Calculated properties

[r2SCAN+rVV10//rev-vdW-DF2] step AlH2* + CuI* → AlH2I* + Cu* on θ-CuAl2(101) terminated by Al/Cu (remark: this method puts whole depositions too far uphill): reaction energy E_rxn, non-interacting separate adsorbates = 0.10 eV
[rev-vdW-DF2] Ni(Me-amd)2 adsorbed on Ni/Si-terminated NiSi(010) (axes b < a < c), Me-amd: N,N'-dimethylacetamidinate (remark: this method missed its lab check on binding energies; the surface itself rearranges; some starts fell apart, so it may be short-lived): ΔG of adsorption at 200 °C and a pressure of 10 Pa, harmonic adsorbate model = -3.17 eV, ΔG of adsorption at 300 °C and a pressure of 10 Pa, harmonic adsorbate model = -2.81 eV, ΔG of adsorption at 400 °C and a pressure of 10 Pa, harmonic adsorbate model = -2.45 eV
[B3LYP-D4/C-PCM] transition state in the aqueous cleavage of the Si-Si bond of SiH2-Si on an edge of a ten-atom cage cut from silicon and capped with H, as on a (100) face (a cluster model of silicon) by HF with H3O⁺, 3 further explicit waters, etchant at 1 mol/L, its parts already together, direct path with no adduct; at this point: Si-F forms, Si-Si breaks and 4 H transfers: Si–Si(leaving group) distance = 3.402 Å, imaginary frequency (absolute value) = 747 cm⁻¹, r(Si–F, forming) = 1.677 Å, ∠(forming bond, bond to LG) = 170 °
[PBEsol] Ru(0001) with no preadsorbed species, band of the symmetric C-H stretch of CH3 bonded to In (2 modes per cell) at the reacting site after the step InMe3 → InMe2* + Me*, 1.0 nm² cell (remark: the product may have lower forms): bond length averaged over the stretching bonds = 1.101 Å
[HSE06 ΔSCF on r2SCAN+rVV10 geometries] clean GaAs(110) surface, C atom (bonded to 3 H and Al; one of 2 alike) of intact adsorbed AlMe2(OiPr), coverage 0.74 per nm² (remark: not checked against measurements): shift in C 1s binding energy from that of C bonded to 3 H and Al in dimethylaluminum isopropoxide (DMAI) vapor = -1.39 eV
[r2SCAN] Au in Fm-3m, Ti on Au's site (remark: not checked against measurements): heat of solution of Ti from bulk titanium = -1.05 eV
[r2SCAN+rVV10] wurtzite AlN with Zr replacing Al at the 180° domain wall on (21-30), an IDB* with a kink every 2½ cells, whose step moves those kinks, charge +1, one defect per 123 Å² of wall (remark: not checked against measurements): barrier to domain-wall motion in the defect-free reference, same wall area = 1.518 eV
[r2SCAN ΔSCF] amorphous HfO2 and amorphous SiO2 between TiN(001) electrodes with 1.7 more O per nm², Si atom (bonded to 3 O at 1.61 to 1.67 Å and 1 Si at 2.41 Å; 1.5 Å from the defect's centre; 4.2 Å into the amorphous SiO2 from the electrode's outer plane) at an O vacancy (4.1 Å into the amorphous SiO2 from the electrode's outer plane) in a stack (remark: atoms' shifts narrowly missed their lab check; one small model of the interface; the stack has a lower, rebuilt form; the frozen core made Si's shifts 12% too large in test molecules): EB(Si 2p, with defect) − EB(Si 2p, same atom without defect) = -0.76 eV
[HSE06 on r2SCAN geometries] a-InGaO (In:Ga = 1:1), O atom (bonded to 2 In and 2 Ga at 1.98 to 2.54 Å), defect-free, quenched sample 5 (remark: such values missed their lab check; a learned potential made the glass): ¹⁷O quadrupole coupling C_Q (eQV_zz/h) = 2.76 MHz
[r2SCAN on r2SCAN+rVV10 geometries] bare Si0.5Ge0.5(100) in the p(2×2) buckled-dimer reconstruction, surface Si atom (bonded to 3 Ge, and to O of the adsorbate; 0.6 Å below the adsorbate-free surface's top heavy atom) beside intact adsorbed CO2, coverage 0.82 per nm² (remark: one random arrangement of the alloy): Bader charge on Si in the ground state = 0.96 e, Bader charge on core-ionised Si, counting the hole's positive charge = 0.27 e
[r2SCAN] amorphous In-Ga-Zn oxide (In:Ga:Zn = 3:1:2), O atom (bonded to 1 In, 1 Ga and 2 Zn; 2.47 Å from the defect) at interstitial H (charge -1; as H on metal; nearest metals In at 1.9 Å, In at 2.0 Å, Zn at 2.3 Å, Zn at 2.8 Å and In at 3.2 Å) (remark: not checked against measurements; a learned potential made the glass; usually not the lowest form at this charge; without the cell's charged background, about 0.2 eV higher per unit of positive charge; with the core hole its sign may differ): O 1s BE shift (initial state only) vs. mean O BE of the defect-free film = 0.26 eV, defect-induced initial-state shift in the O 1s binding energy of the same atom = -0.19 eV
[DD-PBE0 on HSE06 geometries] HfZrO4 (HZO) in Pc, No. 7, complex formed by a tantalum substitutional on hafnium and a gallium substitutional on hafnium (Ta(Hf)–Ga(Hf)), polar orthorhombic phase, Hf and Zr in alternate (001) planes, charge -1, spin 1/2, about C1 symmetry, nucleus: Zr with 7 O at 2.03 to 2.29 Å, 3.44 Å from the atom with the most spin: Voronoi atomic spin population ρ = 0.011 electrons
[DD-PBE0 on r2SCAN geometries] Ru atom inserted into amorphous GeSe, charge 0, mean over cells (remark: not checked against measurements; a learned potential made the glass; a saddle is unconfirmed): migration energy barrier to a distance of 10 Å, referenced to the lowest site = 2.65 eV
[harmonic transition-state theory on RPBE//rev-vdW-DF2] dissociation of Mo(NH2)(PF3)* into Mo(NH2)* and PF3* on Mo/N-terminated β-Mo2N(001) (remark: further bonds break past the saddle): log₁₀ of the forward rate constant kf (s⁻¹) at 200 °C = 6.0, log₁₀ of the forward rate constant kf (s⁻¹) at 300 °C = 7.0, log₁₀ of the forward rate constant kf (s⁻¹) at 400 °C = 7.8, log10 of the backward rate constant in site⁻¹ s⁻¹ at 300 °C and unit coverages = 12.0
[PBEsol] HfO2 with the monoclinic P21/c structure and dual cation substitution by La (6.25%) and Nb (6.25%), clamped to the polar phase's (001) plane at 0% biaxial strain, in its own lowest orientation, one quasi-random Hf28La2Nb2O64 cell (remark: not checked against measurements): energy relative to the polar o-phase (Pca2_1) film = -33.7 meV per formula unit
[rev-vdW-DF2] (SH + H)/Ge(100)-(2×1) with one pair on every dimer and all pairs oriented alike along the row, band of the S-H stretch of weakly hydrogen-bonded SH bonded to Ge (one mode per cell) at the reacting site after the step S-H* + MoO2Cl2 → S-MoO2Cl* + HCl, 1.3 nm² cell (remark: the product may have lower forms): harm. freq. = 2494 cm⁻¹